Computed values

Formula, Space group, Case, Theory, Remark, Highest spin moment of any atom [Bohr magnetons]
Ba3TaTi2O9, "P4/mmm, No. 123", -1% uniaxial deformation along [110], PBE, doubtful, 0.237